First-principles data

Compound; Symmetry; Case; Functional; Remark; Result
NbP; Fm-3m, cubic; -; DFT-r2SCAN; -; net magnetization 0.00 μB per atom
Lu5Pd2Bi; I4/mcm, tetragonal; -; r2SCAN+rVV10; -; volume per atom 23.9 A^3/atom
LiBeGe; F-43m, cubic; -; DFT-r2SCAN; -; net magnetization 0.00 μB per atom
YbTh(PO4)2; Pc, monoclinic; -; DFT-r2SCAN; -; net magnetization 0.00 μB per atom
K4BeAs2; R-3m; -; r2SCAN+rVV10; -; "mass per unit volume 2.22 g/cm³; formation energy with respect to competing phases -54 meV/atom; E_coh 2.51 eV per atom"
CaSeO2; P-1, triclinic; -; optB86b-vdW; -; calculated band-gap energy 3.01 eV
ScZrZn2; Fm-3m; -; DFT-r2SCAN; -; "mass per unit volume 6.03 g/cm³; formation energy with respect to competing phases 28 meV/atom; E_coh 3.50 eV per atom; N(E_F) 0.76 per eV per atom"
CrOBr2; C2/m; -; r2SCAN+rVV10; -; formation energy -1.25 eV per atom
YPaIr2Ge4; Immm, orthorhombic; wavelength: 633, thickness: 10; DFT-PBEsol; -; "chroma C* 5; α_sol (flat surface) 48 %; visible light transmission (VLT) at 10 nm film thickness 23 %; bandwidth of hyperbolic dispersion 0.00 eV; reflectivity difference ΔR between polarisations at λ = 633 nm 9 points"
Rb2PdC2; P-3m1, trigonal; -; DFT-r2SCAN; -; net magnetization 0.00 μB per atom
Cs2Ca2W3O12; P213, cubic; -; r2SCAN, of the electrons alone, at long wavelengths; -; "refractive index 1.626; birefringence 0.000"
LaIrCd2; Cmcm, orthorhombic; -; DFT-PBEsol; -; formation energy -0.40 eV per atom
Ba2CaHg2; P4/mbm, tetragonal; -; r2SCAN+rVV10, for the best-conducting or the mean polarisation; above a zero of ε1 at 3.72 eV that is too damped to count; lowest plasmon resonance energy (max-conductivity or avg. polarization) 7.20 eV
CsTaF6; Pa-3, cubic; -; DFT-r2SCAN; -; "optical dielectric constant 2.06; lowest Γ-point optical vibrational wavenumber 14 cm^-1; highest zone-centre phonon wavenumber with the longitudinal-optical (LO) correction 686 cm^-1"
Na9Li16Lu6Ir5; P4mm, tetragonal; -; DFT-r2SCAN; the magnetic order is undecided; "largest atomic magnetic moment 0.22 Bohr magnetons; magnetization 0.00 T; abs(P(E_F)) 1 %"
ZnBe4S5; Cmc21, orthorhombic; temperature: 300, bands: hse06, carriers: holes, doping: 19; AMSET (r2SCAN's bands fitted to HSE06's, with spin-orbit coupling); -; "relative contribution of polar optical phonons to hole scattering in the pure crystal at 300 K 82 %; intrinsic hole–polar-phonon scattering rate at 300 K 28.0 per ps; Seebeck coefficient calculated with AMSET at 300 K and a hole concentration of 10¹⁹ cm⁻³ 308 μV/K"